Computed values

MnNi₂In₃ (P4/mmm), external pressure of 1.5 GPa; PBEsol+DMFT; maximum dynamically screened moment of a d shell in the paramagnetic state: 3.123 Bohr magnetons; largest instantaneous d-shell moment m_inst: 3.350 Bohr magnetons